Calculations on LaTaO4 (space group Pbca, orthorhombic) (-1.2% biaxial strain in the (001) plane) with DD-r2SCANH yield a calculated smallest direct gap of 4.932 eV.